Simulation summary

aqueous cleavage of the Si-Si bond of Si(OSiH3)(SiH3)2-SiH3 (a cluster model of silicon under its native oxide) by water, associative mechanism, in pure water, 3 extra water molecules treated explicitly / ωB97M-V/SMD//B3LYP-D4 (remark: this method missed its lab check; a lower path may exist) / electronic part (gas phase) of the Gibbs activation barrier at 25 °C 120.4 kJ mol⁻¹ / continuum solvation contribution to the Gibbs energy of activation at 25 °C -62.5 kJ mol⁻¹ / ΔZPE term of the free-energy barrier ΔG‡ at 25 °C 2.0 kJ mol⁻¹ / thermal enthalpy term ΔH‡_therm of the Gibbs energy of activation at 25 °C -1.9 kJ mol⁻¹ / entropic contribution (−TΔS‡) to the Gibbs free energy of activation at 25 °C 49.3 kJ mol⁻¹
reaction GaCl(OH)(g) + e⁻ → GaCl⁻(g) + OH(g) / B2GP-PLYP-D3(BJ)//ωB97X-D3(BJ) (remark: not checked against measurements) / thermochemical onset at 0 K 1.91 eV
threefold-coordinated Si atom (Si_3≡Si•) near the interface of HfO₂/SiO₂ on Si(001), 0.6 Å into the Si from interface 4, the lower (001) face of Si against SiO2, total charge 0, reaction: Si• + H2 → Si-H + H / RPBE (remark: one path at one site in one model; the released atom ends up bonded, not free; an end point may not be fully relaxed; the path dips below its end; the same calculation in HSE06 missed its lab check) / reaction energy 0.32 eV
gaseous (ethyldimethylamine)trihydridoaluminium (AlH3(NEtMe2)), N atom (bonded to 3 C and Al), free molecule / r2SCAN on r2SCAN+rVV10 geometries / ground-state QTAIM charge of N -1.24 e / Bader atomic charge q(N) in the core-hole final state, hole charge counted -1.20 e
the reaction H2O* → OH* + H* on Rh(111) precovered with 9.9 CO per nm², 1.01 nm² cell / harmonic transition-state theory on r2SCAN+rVV10//rev-vdW-DF2 (remark: the same calculation in rev-vdW-DF2 missed its lab check on clean surfaces' barriers; the slab's lower magnetic state isn't used) / log10(k_f/s⁻¹) at 200 °C -1.7 / log10(k_f/s⁻¹) at 300 °C 0.9 / log10(k_f/s⁻¹) at 400 °C 2.7 / log10(k_rev/s⁻¹) at 300 °C, per site at unit coverages 5.3 / log10(reaction probability per collision from the gas) at 300 °C, site blocking by the layer ignored -6.9
the reaction Ti(NH3)Br4* → Ti(NH2)Br4* + H* on N/Ti-terminated TiN(100) / harmonic transition-state theory on rev-vdW-DF2 (remark: this method missed its lab check on barriers; a much lower path may exist) / log10(k_f/s⁻¹) at 200 °C -3.8 / log10(k_f/s⁻¹) at 300 °C -1.1 / log10(k_f/s⁻¹) at 400 °C 0.9 / log10(k_rev/s⁻¹) at 300 °C, per site at unit coverages 5.5
clean Co(0001), Cl atom (in Cl2Si; bonded to Si, and to Co of the surface) of reacted Si2Cl6 (split into Cl3Si2 (on Co) and 3 × Cl (on Co)), surface coverage 1.19 nm⁻² / PBEsol ΔSCF on r2SCAN+rVV10 geometries (remark: its lab check passed, but had no case like this; other products may be lower) / E_B(Cl 2p3/2) (E_F = 0, calibrated to one experimental line) 198.93 eV
silicon-I, substitutional Cl (Cl_Si) / HSE / lowest stable defect charge state 0.00 e
amorphous Ga₂O₃, O atom (bonded to 3 Ga; 2.71 Å from the defect) at interstitial H (charge -1; as H on metal; nearest metals Ga at 1.5 Å, Ga at 2.3 Å, Ga at 3.0 Å, Ga at 3.4 Å and Ga at 3.5 Å) / LAK on r2SCAN geometries (remark: such values missed their lab check; a learned potential made the glass; usually not the lowest form at this charge; includes a lasting rearrangement of the glass; the sign means little, as η is near 1) / electric quadrupole coupling constant C_Q of the O-17 nucleus -4.41 MHz
F-terminated m-HfO₂(1̄11) (18.3 F nm⁻²), reaction Hf* + 4 F* + 2 pyridine(g) → Hf vacancy + HfF4(py)2(g) (py = pyridine) at a top Hf atom (originally bonded to already come out onto the surface, 6.3 Å from its site, and has 6 F), 1.31 nm² supercell with the surface rebuilt / RPBE//r2SCAN+rVV10 (remark: not checked against measurements; the surface has many rebuilt forms, and lower ones may exist; the surface is metastable, as it has a lower form) / overall reaction energy per atom removed -0.13 eV
amorphous InGaZnO₄, O atom (of a hydroxyl; neighbours Zn at 2.04 Å (which has 5 O), Ga at 2.17 Å (6 O), In at 2.32 Å (6 O); H at 0.986 Å; 0.99 Å from the defect) at interstitial H (charge +1; as a hydroxyl; nearest metals Zn at 2.2 Å, In at 2.6 Å, Ga at 2.7 Å, In at 2.8 Å and Ga at 2.9 Å) / LAK on r2SCAN geometries (remark: such values missed their lab check; a learned potential made the glass) / electric quadrupole coupling constant C_Q of the O-17 nucleus -5.21 MHz / η_Q 0.46
reaction Ru(CH2CHCH2)2(cod)* + H* → Ru(CH2CHCH2)(cod)* + CH3CHCH2* on Ru(0001), cod: 1,5-cyclooctadiene / harmonic transition-state theory on RPBE//rev-vdW-DF2 / base-10 logarithm of the per-site forward rate constant in s⁻¹ at 200 °C and unit coverages 2.3 / base-10 logarithm of the per-site forward rate constant in s⁻¹ at 300 °C and unit coverages 4.3 / base-10 logarithm of the per-site forward rate constant in s⁻¹ at 400 °C and unit coverages 5.8 / log10(k_rev/s⁻¹) at 300 °C, per site at unit coverages -7.8